Crystal, Symmetry, Functional, Remark, Energy relative to the composition-weighted average of NbAl3 and MoAl3 in their I4/mmm forms [meV atom⁻¹]
Al9Mo2Nb, No. 69, PBEsol, doubtful: the cell and its end members may not have kept one structure, -6.964